Computed values

the (112̄0) Ta₃TiC₄ surface in R3̄m (6.2 Å film) was studied in r2SCAN+SOC (remark: doubtful: it includes the strain energy of another functional's geometry), where its γ_surf equals 3.60 J m⁻².
The point defect Pd_{Ag} in chalcopyrite silver gallium disulfide in I4̄2d (25% Pd) was studied in r²SCAN, where its net μ_spin per cell equals 1 μ_B and its maximum spin magnetic moment on a single atom equals 0.580 μ_B.
Within r2SCAN+rVV10, the point defect Pb_{In} (next to 1 As and 3 P) in In₂Ga₄PAs₅ in P3m1 (1 in 8) (remark: doubtful: the moment doesn't fit the electron count, so bands are partly filled on this k-mesh) is found to have a calculated energy gap between occupied and unoccupied states of 0.000 eV.
The point defect Co_{Pt} in Nb₂PtSi₂ in C2/m (1 in 6) was studied in GAM, where its mean density of states in a window of roughly ±0.4 eV centred on E_F equals 0.433 states/eV per atom.